Calculated properties

1. GdInS2 (R-3m): DFT (r2SCAN) elastic constant C33 82.74 GPa, elastic constant C44 21.40 GPa, largest spin moment on one atom 6.768 μB, Poisson's ratio (Hill average) 0.270, longitudinal speed of sound in a polycrystal 3.847 km/s, transverse speed of sound in a polycrystal 2.160 km/s